Computed values

crystal	symmetry	theory	ħω_ph at 50% of cumulative ρ(77 K) [meV]
HfAsS	No. 71	r2SCAN	13
CaRh2Ge2	No. 139	r2SCAN	14
YHg3	No. 194	r2SCAN	5.9
La4Ni2Rh	No. 43	r2SCAN	6.7
YHfPd4Al2	No. 187	r2SCAN	13
ScPd6Sb	P4/mmm	r2SCAN	9.3
C15 LuAl2	-	r2SCAN	13
TiRhSi	No. 62	r2SCAN	16
NiAs-type CuSn	No. 194	r2SCAN	10
La8AsSe3S4	R-3m	r2SCAN	12
NdPt5	No. 191	r2SCAN	8.3
Zr5Ge3N	No. 193	r2SCAN	14
SrCaNi2In4	No. 38	r2SCAN	11
CaCu2Si2	I4/mmm	r2SCAN	14
molybdenum diarsenide	No. 12	r2SCAN	17
TiTaC2	No. 123	PBEsol with spin–orbit coupling	19